Calculated properties

Within r2SCAN+rVV10, Fe2Co2PdPtMnNi (R3m, rhombohedral) is found to have a magnetization M of 1.87 μB/atom. The neutral lithium interstitial in B3 beryllium selenide (32-atom supercell) was studied in r2SCAN meta-GGA, where its maximum host-atom displacement equals 0.133 Å. The (11-20) facet of Pb3SSe2 (P-3m1, trigonal) (6.5-Å-thick slab) was studied in r2SCAN meta-GGA (remark: doubtful: it includes the strain energy of another functional's geometry), where its surface energy σ equals 0.62 J/m^2. Within SevenNet-0 (machine-learned potential), LuBiAl2O6 (R3, rhombohedral) is found to have a formation energy of -2.71 eV/atom. Within DFT-LDA, the (0001) facet of stannic oxide (P3121, trigonal) (6.3-Å-thick slab) is found to have a surface energy σ of 1.28 J/m^2. Ga substituting for Si (site 2 of 3) in Ge3Si5 (Cmm2) (5% Ga) was studied in DFT (PBE), where its length of lattice vector a equals 7.887 Å, its lattice parameter b equals 7.905 Å, its c lattice constant equals 5.594 Å, its average nearest-neighbor distance at the 4-coordinate dopant site equals 2.447 Å and its relative change in volume per atom equals 0.594 %. An isolated sheet of MnZnCl4 (C2/m, monoclinic) (1 layer thick) was studied in B3LYP, where its magnetization M equals 0.83 μB/atom. The (110) facet of CoFe (Cmme, orthorhombic) (9.1-Å-thick slab) was studied in PW91, where its density of states within about 0.2 eV of the Fermi energy equals 1.028 states/eV per atom, its spin polarisation in the vicinity of the Fermi level equals -40.98 % and its largest atomic spin magnetic moment equals 2.691 μB. Within DFT (PBE), ordered Cd0.75Hg0.25SbS2Cl (Pm, monoclinic) is found to have a formation energy of -0.52 eV/atom. Within DFT-LDA, a neutral missing aluminum atom (next to 6 Al, 3 Nb and 3 Ti) in Ti3NbAl2C2 (P3m1, trigonal) (32-atom supercell) is found to have a mean outward displacement of first-shell atoms from the defect site of -0.003 Å and a maximum host-atom displacement of 0.055 Å. The (010) facet of ordered GeSe0.5Te0.5 (Cm, monoclinic) (10.1-Å-thick slab) was studied in DFT (PBEsol), where its calculated direct band gap equals 0.645 eV. The (010) facet of TiTaGe2 (Amm2, orthorhombic) (4.5-Å-thick slab) was studied in r2SCAN meta-GGA (remark: doubtful: it includes the strain energy of another functional's geometry), where its surface energy σ equals 1.67 J/m^2. Within LAK, BaPd2PSb (P4mm) is found to have a calculated band gap of 0.00 eV. Within SCAN, an isolated sheet of BiSbTe3 is found to have an electron affinity (EA) of 4.33 eV. Neutral interstitial tin in TaSnSe4 (P2/m, monoclinic) (24-atom supercell) was studied in PBE+D3(BJ), where its density of states within about 0.4 eV of the Fermi energy equals 0.340 states/eV per atom. ordered Ta0.5Nb0.5N (Imm2, orthorhombic) was studied in SevenNet-0 (machine-learned potential), where its mean atomic volume equals 11.0 Å^3/atom. Within HSE06 hybrid DFT, ordered W0.25Mo0.75Se2 (Pmm2, orthorhombic) is found to have a calculated largest energy gap near the Fermi level of 1.422 eV and a calculated occupied-unoccupied gap of 1.422 eV. A sheet of BiSbSe2Te (R3m) (2 layers) was studied in HSE06 hybrid DFT (remark: doubtful), where its electron affinity (EA) equals 4.76 eV. Within r2SCAN meta-GGA, the (110) facet of trichromium silicide (Fm-3m, cubic) (8.0-Å-thick slab) (remark: doubtful) is found to have a work function of 4.74 eV. When Cr3Si (phase not stated) is measured, the work function is 3.23 eV (1400 K, thermionic emission). The (111) facet of fluorite-type PtIn2 (11.0-Å-thick slab) was studied in DFT (PBEsol) (remark: doubtful), where its density of states within about 0.2 eV of the Fermi energy equals 0.464 states/eV per atom. The (010) facet of Mo4Ag (Fmmm, orthorhombic) (8.8-Å-thick slab) was studied in PET-OMat-S (machine-learned potential), where its surface energy σ equals 2.12 J/m^2. Within rSCAN, a zirconium dopant on a hafnium site in D023 hafnium trialuminide (with 25% zirconium) is found to have a density of states within about 0.4 eV of the Fermi energy of 0.272 states/eV per atom. Within DFT (PBE), the (111) facet of GdPt3 (Pm-3m, cubic) (7.1-Å-thick slab) is found to have a magnetization M of 1.78 μB/atom. Within r2SCAN+SOC, a vanadium dopant on a tungsten site in ordered W0.5Mo0.5STe (P3m1, trigonal) (site fraction 1/4) (remark: doubtful: it includes the strain energy of another functional's geometry) is found to have a ΔE_sub of -0.73 eV.